FE Hf0.5Zr0.5O2(111) (Pca2_1) between (111)-oriented rhodium plates with no voltage across them, 6 cation planes thick, ordered alloy, fcc Rh strained to fit the film, abrupt single-domain model, polarization counted from cubic fluorite, with 1/2 H added for each outermost cation at its top interface, polarized toward the top interface, at the interface that the polarization points toward / r²SCAN+rVV10 (remark: not checked against measurements) / greatest height of the film's O beyond its outermost cations 0.81 Å